With DFT (PBEsol), we obtain for Mg4Rh7P6 (space group Im-3m) (after r2SCAN structural relaxation) a specific Sharvin conductance, (001) plane of 0.248 ×10¹⁵ S/m², a specific Sharvin conductance, (110) plane of 0.262 ×10¹⁵ S/m² and a specific Sharvin conductance, (111) plane of 0.270 ×10¹⁵ S/m².
With DFT (r2SCAN), we obtain for TiNiSi-type YPdAl (r2SCAN-optimized geometry with lattice parameters b < a < c) a specific Sharvin conductance, (001) plane of 0.304 ×10¹⁵ S/m², a specific Sharvin conductance, (100) plane of 0.375 ×10¹⁵ S/m², a specific Sharvin conductance, (010) plane of 0.406 ×10¹⁵ S/m², a specific Sharvin conductance, (110) plane of 0.417 ×10¹⁵ S/m², a specific Sharvin conductance, (101) plane of 0.371 ×10¹⁵ S/m² and a specific Sharvin conductance, (011) plane of 0.397 ×10¹⁵ S/m².